Ge(111):H (1 H on each outermost Ge), recoil ejection of Ge from the surface, kick along the outward normal to the Ge atom, which has 4 Ge-Ge bonds to the surface and lies 2.34 Å below the highest atom, 1.25 nm² cell at 0 K, one trajectory after a recoil of 11.12 eV / r2SCAN molecular dynamics / attractive force drawing Ge back to the surface after 9.72 fs 2.95 eV/Å / attractive force drawing Ge back to the surface after 20.49 fs 1.79 eV/Å / attractive force drawing Ge back to the surface after 29.98 fs 0.91 eV/Å / attractive force drawing Ge back to the surface after 41.74 fs 1.34 eV/Å / attractive force drawing Ge back to the surface after 54.09 fs 2.57 eV/Å / attractive force drawing Ge back to the surface after 65.04 fs 3.01 eV/Å